crystal & space group & functional & formation energy [eV/atom] \\
\hline
CdHfO$_8$P$_2$ & C2/m & DFT (r2SCAN) & -2.65 \\